DFT results

clean Cu(111), one impact of a neutral 75 eV Ar atom, normal incidence, aimed 0.1 Å from the topmost Cu atom, impact parameters 0.10 Å to top-layer Cu and 1.36 Å to Cu lying 2.1 Å below the top, slab temperature 0 K, depth measured from the topmost host atom (negative above it) by r²SCAN molecular dynamics (remark: the pseudopotentials make the closest collision's repulsion too high; one trajectory, not a mean) -> E_k(projectile) at t = 0.7 fs 75.02 eV, E_k(projectile) at t = 4.1 fs 74.96 eV, E_k(projectile) at t = 7.5 fs 74.77 eV, E_k(projectile) at t = 10.9 fs 73.53 eV, E_k(projectile) at t = 14.5 fs 58.71 eV, E_k(projectile) at t = 17 fs 16.12 eV
(0001) surface of ruthenium with every fcc hollow occupied by one hydrogen atom, F atom (bonded to Ru of the surface) of adsorbed atomic F, adsorbate coverage of 0.99 per nm² by RPBE ΔSCF on r²SCAN+rVV10 geometries (remark: its lab check passed, but had no case like this; at best metastable, as a reacted form is lower) -> BE(F 1s) relative to the Fermi edge with single-line experimental calibration 681.48 eV
hexagonal gallium nitride, missing N atom next to F incorporated on the N sublattice, lowest-energy state along the hop path by GGA-PBEsol (remark: the pair may not be bound; a rival form or path lies close; not checked against measurements) -> lowest eigenvalue of the elastic dipole tensor in charge state +3, with the Fermi level at the VBM (positive for lattice expansion) 5.0 eV, intermediate principal value of the elastic dipole tensor (positive = expansive) for charge state +3, Fermi level at the VBM 9.6 eV, largest principal value of the elastic dipole tensor in charge state +3 with the Fermi level at the VBM (positive for lattice expansion) 12.2 eV
CH3N(CH3)CHCH2/NiSi(010) (Ni/Si-terminated, axis convention b < a < c) by detailed balance with unit sticking on r²SCAN+rVV10//rev-vdW-DF2 (remark: the same calculation in rev-vdW-DF2 missed its lab check on binding energies) -> log10 of the thermal desorption rate constant k_des in s⁻¹ at 200 °C -6.1, log10 of the thermal desorption rate constant k_des in s⁻¹ at 300 °C -1.7, log10 of the thermal desorption rate constant k_des in s⁻¹ at 400 °C 1.4